{"compound": "As6Hg7MoP7 (0001) surface", "space_group": "R3", "method": "r²SCAN+rVV10", "specific surface energy [J/m2]": 0.29}
{"compound": "4H-CSi (10-16) surface", "space_group": "P63mc", "expt.": "CSi (hexagonal, P63mc): mean surface energy = 3 J/m²", "method": "DFT-r2SCAN", "remark": "may be polar", "specific surface energy [J/m2]": 3.47}